{"compound": "V2MoO8", "space_group": "Cm, No. 8", "method": "r2SCAN+rVV10", "upper bound on the polar well depth [meV atom⁻¹]": 41.8, "energy difference ΔE (non-polar reference minus polar structure) [meV atom⁻¹]": 41.8}